Simulation summary

| formula | space group | theory | result |
|---|---|---|---|
| tetragonal Ga1 Mg1 Sn2 | P4/mmm, No. 123 | DFT (r2SCAN) | resistivity times mean free path along worst axis 9.54 ×10⁻¹⁶ Ω m² |
| orthorhombic Ag2 Rh1 Sr3 | Pnma, No. 62 | DFT (r2SCAN) | resistivity times mean free path along worst axis 38.7 ×10⁻¹⁶ Ω m² |
| tetragonal Mg1 Rh8 | I4/mmm, No. 139 | DFT (r2SCAN) | resistivity times mean free path along worst axis 8.61 ×10⁻¹⁶ Ω m²; spin polarisation of current 23 % |
| LaZn2Ga | P63/mmc | DFT (r2SCAN) | resistivity times mean free path along worst axis 36.5 ×10⁻¹⁶ Ω m² |